First-principles data

r²SCAN gives Ga<sub>2</sub>Ti<sub>2</sub>O<sub>7</sub> [I4/m] an energy released on reaction with solid Cu of 0.00 eV per Cu atom and a weight gain in the first step of copper uptake of 0.0 %.